According to LAK on r2SCAN geometries, a Zn atom (bonded to 4 O; to 5 O without the defect; 2.96 Å from the defect) at an O vacancy (charge +2; the missing O was bonded to 1 In, 1 Ga and 2 Zn; nearest metals Zn at 2.2 Å, In at 2.5 Å, Ga at 2.7 Å, Zn at 3.0 Å and In at 3.5 Å) in InGaZnO4 quenched into the amorphous state at 3 K ps⁻¹ (remark: such values missed their lab check; a learned potential made the glass; includes a lasting rearrangement of the glass) has a ⁶⁷Zn quadrupolar coupling constant C_Q of 25.3 MHz.